Simulation summary

formula; symmetry; case; functional; remark; result
(1 0 0)-oriented Zn4Cu4Hf surface; No. 139; 4.2 Å thick; DFT-PBEsol; doubtful; density of states within about 0.2 eV of the Fermi level 0.415 states/eV per atom
(10-10)-oriented Pt5Co surface; No. 189; 4.1 Å thick; HISS; -; "density of states within about 0.2 eV of the Fermi level 0.439 states/eV per atom; spin polarisation near the Fermi level -27.52 %; largest spin moment on one atom 2.653 μB"
(1 1 0)-oriented Sn3Te surface; No. 123; 6.1 Å thick; DFT (LDA); doubtful; density of states within about 0.2 eV of the Fermi level 0.590 states/eV per atom
(0 0 1)-oriented HfB12 surface; No. 225; 11.0 Å thick; DFT (LDA); -; density of states within about 0.2 eV of the Fermi level 0.155 states/eV per atom
MgGa5; C2/m; (110) surface, 7.3 Å film; BEEF-vdW; -; density of states within about 0.2 eV of the Fermi level 0.287 states/eV per atom
(1 1 0)-oriented CsCl-type ZnSc surface; -; 11.7 Å thick; DFT-PBEsol; -; density of states within about 0.2 eV of the Fermi level 1.034 states/eV per atom
(1 1 0)-oriented GaInLa2 surface; No. 225; 13.5 Å thick; v2-sregTM; -; density of states within about 0.2 eV of the Fermi level 0.774 states/eV per atom
(1 1 0)-oriented Au8Pd surface; No. 139; 18.2 Å thick; SOGGA; -; density of states within about 0.2 eV of the Fermi level 0.330 states/eV per atom